DFT results

1. Ni3Pt5CoFe (space group Cm, No. 8): PET-OMat-S (machine-learned potential) Voigt–Reuss–Hill shear modulus 99.35 GPa, VRH Young's modulus 250.6 GPa, highest Gamma-point phonon wavenumber of the calculated cell 240.9 cm^-1, mixing energy relative to Co2Pt5Ni3 and Fe2Pt5Ni3 in the C2/m structure 1.254 meV atom⁻¹, Poisson's ratio (Hill) 0.261, longitudinal acoustic velocity (polycrystalline average) 4.407 km/s
2. Al3Zn3Ti2 (space group Pmmm, No. 47), neutral Al-site vacancy (site 2 of 3), 32-atom cell, μi = μi(pure element): r2SCAN defect formation enthalpy ΔHf 2.25 eV
3. RhCu2Se4 (space group P2/m, No. 10): r2SCAN average DOS within approximately ±0.4 eV of the Fermi level 0.419 states/eV per atom
4. MoMn2B4 (space group Immm), (100) surface, 7.5 Å film: BEEF-vdW (remark: doubtful: it includes the strain energy of another functional's geometry) surface energy σ 3.13 J m⁻²
5. ordered Si0.5Ge0.25Sn0.25(100) (space group Ama2, No. 40), 6.0 Å thick hydrogen-passivated film: HSE06 E_vac − E_VBM 5.12 eV
6. ZrMo3S8 (space group P-6m2), W substituting for Mo (site 2 of 2), 1 in 9: HISS average DOS within approximately ±0.4 eV of the Fermi level 0.089 states/eV per atom
7. Ge4Sn4SeSTe6 (space group I4mm, No. 107): PET-OMat-S (machine-learned potential) highest Gamma-point phonon wavenumber of the calculated cell 208.1 cm^-1
8. TaZrHfTiSe8 (space group Cm, No. 8): r2SCAN+D3(BJ) mass per unit volume 6.635 g/cm³, average nearest-neighbour interatomic distance 2.593 Å, a-axis length 13.87 Å, lattice constant b 3.633 Å, lattice constant c 12.63 Å, conventional unit-cell parameter β 117.3 degrees
9. Ni9Fe2As (space group P4/mmm, No. 123): PBEsol average DOS within approximately ±0.4 eV of the Fermi level 0.886 states/eV per atom, spin polarization near the Fermi level -45.55 %, maximum site-projected spin moment 2.910 Bohr magnetons
10. In3MgSr4 (space group R-3m, No. 166): HSE06 C33 66.91 GPa, C44 15.35 GPa, Poisson's ratio (Hill) 0.223, longitudinal acoustic velocity (polycrystalline average) 3.423 km/s, isotropic aggregate VS 2.043 km/s, Debye characteristic temperature from elastic data 207.2 K
11. Ga8S8Te3Se (space group Pmm2, No. 25): r2SCAN V/N 25.7 Å³/atom
12. InRh2Pu2 (space group P4/mbm, No. 127): r2SCAN net spin moment 2.01 μB per atom